RPBE//r2SCAN+rVV10 predicts that a neutral P atom on N's site in clean AlN(10-10) (1.23 nm² cell) (remark: r2SCAN+rVV10 missed its lab check) has an E_seg(6→surface), negative = favourable of -3.03 eV, a segregation energy from the sixth atomic layer to the second atomic layer, negative if favourable of -0.86 eV, a ΔE_seg(L6→L3), negative for favourable segregation of -0.52 eV and a segregation energy from layer 6 to layer 4, negative if favorable of -0.07 eV.